Calculated properties

Ba$_2$(BO$_3$)Br (#164) by r2SCAN → shear modulus 21.9 GPa, Young's modulus 57.0 GPa, Poisson ratio 0.30, density 4.68 g/cm³, hydrostatic bulk modulus 45.3 GPa, universal anisotropy index 0.74
LaRh$_2$SnGe (#129) by r2SCAN → shear modulus 44.9 GPa, Young's modulus 121 GPa, Poisson ratio 0.35, density 8.90 g/cm³, hydrostatic bulk modulus 131 GPa, universal anisotropy index 0.26
LaCoRhSn$_2$ (#129) by r2SCAN → shear modulus 41.9 GPa, Young's modulus 110 GPa, Poisson ratio 0.31, density 8.48 g/cm³, hydrostatic bulk modulus 96.3 GPa, universal anisotropy index 0.19
MgRu2O6 (P42/mnm) by r2SCAN → shear modulus 86.2 GPa, Young's modulus 227 GPa, Poisson ratio 0.31, density 5.60 g/cm³, hydrostatic bulk modulus 201 GPa, universal anisotropy index 3.1
ScNi$_2$Si$_3$ (#139) by r2SCAN → shear modulus 83.4 GPa, Young's modulus 211 GPa, Poisson ratio 0.27, density 4.87 g/cm³, hydrostatic bulk modulus 149 GPa, universal anisotropy index 0.22
TaW$_4$Mo$_3$ (#47) by r2SCAN → shear modulus 136 GPa, Young's modulus 353 GPa, Poisson ratio 0.30, density 15.6 g/cm³, hydrostatic bulk modulus 288 GPa, universal anisotropy index 0.10
GaTi$_3$N$_2$ (#194) by r2SCAN → shear modulus 127 GPa, Young's modulus 314 GPa, Poisson ratio 0.23, density 5.68 g/cm³, hydrostatic bulk modulus 195 GPa, universal anisotropy index 0.08
Sc$_2$Ti$_2$Ge$_2$N (#139) by r2SCAN → shear modulus 68.2 GPa, Young's modulus 173 GPa, Poisson ratio 0.27, density 4.98 g/cm³, hydrostatic bulk modulus 124 GPa, universal anisotropy index 0.22